| Crystal | Symmetry | Case | Functional | Calculated band gap [eV] | measured |
|---|---|---|---|---|---|
| titanium orthosilicate (TiSiO<sub>4</sub>) | P2 | - | PBE0 | 6.49 | - |
| rock-salt magnesium selenide | Fm-3m | - | GW (G0W0 from PBE) | 2.83 | MgSe (zinc blende, F-43m): band gap = 4.05 eV (300 K) |
| h-BN | P63/mmc | +1.5% biaxial strain in the (0001) plane | non-SCC DFTB+LJ (tight binding) | 3.37 | unstrained BN (hexagonal, P63/mmc): band gap = 6.4 eV (approximate) |
| ScGaAl<sub>2</sub>N<sub>4</sub> | P3m1 | under biaxial strain of -1.5% in the (0001) plane | PBE0 | 4.66 | - |
| zinc-blende gallium(III) phosphide | F-43m | - | GW (G0W0 from LDA) | 2.27 | band gap = 2.35 eV |
| SiGe | P3m1 | - | HSE06@PBE | 0.67 | Si0.5Ge0.5 (alloy, amorphous): optical gap = 1.43 eV (film, hydrogenated a-Si,Ge:H, about 50 at.% Ge, magnetron sputtered, Tauc plot) |
| tetragonal Al2LuO6Y | I-42m | - | HSEsol | 5.37 | - |
| ScGaO<sub>3</sub> | C2/m | - | PBE | 3.32 | - |